Si(100)-(2×1) surface with all dimers doubly occupied by H (one per dimer atom), one impact of a neutral 50 eV Ar atom, θi = 0°, aim point 0.1 Å off the centre of the largest gap between the top atoms, impact parameters 1.91 Å to Si (1.2 Å below the top) and 0.15 Å to Si (2.5 Å below the top), T = 0 K, depth zero at the host's topmost atom and positive inward by r2SCAN molecular dynamics (remark: one trajectory, not a mean) => r(projectile–nearest atom) at t = 26.9 fs 1.45 Å, r(projectile–nearest atom) at t = 29.2 fs 1.38 Å, r(projectile–nearest atom) at t = 120.6 fs 3.38 Å, r(projectile–nearest atom) at t = 246 fs 2.38 Å, r(projectile–nearest atom) at t = 413.2 fs 2.63 Å, r(projectile–nearest atom) at t = 538.6 fs 2.91 Å